First-principles data

Calculations on PbGe₂Si₃C₆ (space group P31m) with LAK (remark: doubtful: it includes the strain energy of another functional's geometry) yield a GeSiC₂–PbSiC₂ mixing energy (P3m1 endmembers as reference) of -7.360 meV/atom.